orthorhombic Cd(HCO2)2 in Pnnm
functional: r2SCAN, of the electrons alone, at long wavelengths
refractive index: 1.630
birefringence: 0.266

tetragonal KNa2CuO2 in I4mm
functional: r2SCAN, of the electrons alone, at long wavelengths
refractive index: 1.775
birefringence: 0.018

SrAlTcO6 in F-43m
functional: PBEsol, of the electrons alone
refractive index: 2.739
birefringence: 0.000

K2C2O4 in Cmmm
functional: r2SCAN, of the electrons alone, at long wavelengths
refractive index: 1.523
birefringence: 0.193

orthorhombic SrCa3Sb2O in Imm2
functional: r2SCAN, of the electrons alone, at long wavelengths
refractive index: 2.752
birefringence: 0.077

Pr2Ti2O5S2 in I4/mmm
functional: r2SCAN, of the electrons alone, at long wavelengths
refractive index: 2.490
birefringence: 0.015

orthorhombic MgUB2O7 in Pbcm
functional: r2SCAN, of the electrons alone, at long wavelengths
refractive index: 1.739
birefringence: 0.148

PaPtIn in F-43m
functional: r2SCAN, of the electrons alone
refractive index: 6.503
birefringence: 0.000

orthorhombic LiZrNSe in Pmmn
functional: r2SCAN, of the electrons alone
refractive index: 2.632
birefringence: 0.460

triclinic Lu2Zr3O9 in P1
functional: r2SCAN, of the electrons alone, at long wavelengths
refractive index: 2.134
birefringence: 0.059

rhombohedral CsSnF3 in R3m
functional: r2SCAN, of the electrons alone, at long wavelengths
refractive index: 1.639
birefringence: 0.004

orthorhombic NaLiUO4 in Pnma
functional: r2SCAN, of the electrons alone, at long wavelengths
refractive index: 2.005
birefringence: 0.325

α-LiMgP
functional: r2SCAN, of the electrons alone
refractive index: 2.487
birefringence: 0.000

BaCaTi2O6 in Pmc21
functional: r2SCAN, of the electrons alone, at long wavelengths
refractive index: 2.305
birefringence: 0.096

trigonal SrCa2N2 in P-3m1
functional: r2SCAN, of the electrons alone, at long wavelengths
refractive index: 2.346
birefringence: 0.075

tetragonal CaInAlS4 in I-4
functional: r2SCAN, of the electrons alone, at long wavelengths
refractive index: 2.213
birefringence: 0.107

Ba2LuNbO6 in Fm-3m
functional: r2SCAN, of the electrons alone, at long wavelengths
refractive index: 2.130
birefringence: 0.000

monoclinic ordered Hf0.5Zr0.5O2 in Pm
functional: r2SCAN, of the electrons alone, at long wavelengths
refractive index: 2.204
birefringence: 0.077

monoclinic KBiO2 in C2/c
functional: r2SCAN, of the electrons alone, at long wavelengths
refractive index: 1.986
birefringence: 0.311

Zr2N2Se in P63/mmc
functional: r2SCAN, of the electrons alone
refractive index: 3.058
birefringence: 0.088

NaCdF3 in Pnma
functional: r2SCAN, of the electrons alone, at long wavelengths
refractive index: 1.493
birefringence: 0.005

perovskite ErScO3
functional: r2SCAN, of the electrons alone, at long wavelengths
refractive index: 2.080
birefringence: 0.056

triclinic RbVMoO6 in P1
functional: HSE06, of the electrons alone, at long wavelengths
refractive index: 1.973
birefringence: 0.164

orthorhombic CsWO2F3 in Imma
functional: r2SCAN, of the electrons alone, at long wavelengths
refractive index: 1.560
birefringence: 0.107